First-principles data

r²SCAN+rVV10 predicts that the (112) surface of double perovskite ZrMgLa2O6 has a valence band maximum below the vacuum level of 6.06 eV.

r2SCAN gives the (001) surface of orthorhombic LaTlF4 (space group #62) a valence band maximum below the vacuum level of 6.39 eV.

r2SCAN gives the (100) surface of orthorhombic ZnHg2S3 (space group #36) a valence band maximum below the vacuum level of 5.96 eV.

r2SCAN gives the (100) surface of tetragonal ordered Cd0.2Zn0.8Se (space group #119) a valence band maximum below the vacuum level of 5.89 eV.

r2SCAN predicts that the (100) surface of tetragonal SrLi2GeTe4 (space group #121) has a valence band maximum below the vacuum level of 5.84 eV.

r2SCAN gives the (001) surface of tetragonal Er2O2Te (space group #139) (remark: 4f levels left out) a valence band maximum below the vacuum level of 6.10 eV.

r2SCAN gives the (001) surface of monoclinic Er2Te4O11 (space group #15) (remark: 4f levels left out) a valence band maximum below the vacuum level of 5.68 eV.

r2SCAN gives the (0001) surface of NaNbO2 (space group P63/mmc) a valence band maximum below the vacuum level of 2.73 eV.

r²SCAN+rVV10 predicts that the (001) surface of monoclinic Ag3RbTe2 (space group #12) has a valence band maximum below the vacuum level of 2.64 eV.

r²SCAN+rVV10 predicts that the (100) surface of Ruddlesden-Popper Ti2Ca3O7 has a valence band maximum below the vacuum level of 4.67 eV.

r²SCAN+U gives the (102) surface of Zn3MnS4 (space group I-42m) a valence band maximum below the vacuum level of 6.21 eV.

r2SCAN predicts that the (100) surface of monoclinic ordered GeTe0.5Se0.5 (space group #11) has a valence band maximum below the vacuum level of 4.50 eV.

r2SCAN predicts that the (011) surface of orthorhombic In2BaTe4 (space group #66) has a valence band maximum below the vacuum level of 5.75 eV.

r2SCAN predicts that the (101) surface of monoclinic V3YO9 (space group #11) has a valence band maximum below the vacuum level of 7.72 eV.

r²SCAN+rVV10 gives the (010) surface of orthorhombic CaGe2O3 (space group #62) a valence band maximum below the vacuum level of 5.50 eV.

r2SCAN gives the (110) surface of Sc2UO6 (space group P42/mnm) a valence band maximum below the vacuum level of 7.40 eV.